Cd4ZnS5 (R3m), S on Zn's site; DD-RSH-CAM (remark: further charges may be stable); ε(2+/1+) − E_v 0.35 eV; E_c − ε(2+/1+) 2.42 eV; ε(1+/0) − E_v 1.01 eV; E_c − ε(1+/0) 1.76 eV; ε(0/2-) − E_v 2.43 eV; E_c − ε(0/2-) 0.34 eV
Y2O2(CN2) (P-3m1); r2SCAN; energy above hull (E_hull) 0.0 meV atom⁻¹; atomisation energy per atom 6.84 eV per atom; density ρ 4.26 g/cm3
MgCdZn2Se4 (I-42m), point defect Tm(Cd), in the growth limit that most favours this defect; r2SCAN+rVV10 with HSE06 band edges; formation energy with the Fermi level at midgap 0.84 eV
LaAs2(10-2) (P2_1/c), top layer As, then LaAs; r2SCAN+rVV10; change in distance of the outermost As atoms from the slab midplane on relaxation -0.02 Å
rutile SnO2, Cu(i) diffusion, 1+ charge state; r2SCAN; migration barrier E_m in the [0 0 1] direction 0.07 eV; upper limit on E_mig for 3D diffusion 1.44 eV
Pb2Ti3O8 (C2/m), point defect Va(O), Wyckoff position 8j (0.09, 0.23, 0.89), chemical potential limit giving the lowest defect formation energy; r2SCAN+rVV10 with HSE06 band edges (remark: further charges may be stable); E_f(q = +2, E_F = E_VBM) -2.33 eV; E_f(q = 0, E_F = E_VBM) 2.30 eV
CuPdS4 (P-1); r2SCAN+rVV10; rigid-layer exfoliation energy 21.1 meV Å⁻²; interlayer distance in the bulk crystal 3.87 Å; shortest interlayer contact 3.20 Å
Ca5AuZn2(001) (I4/mcm), top layer half a plane of Au, then 2 Ca; r2SCAN; change in distance of the outermost Au atoms from the slab midplane on relaxation -0.99 Å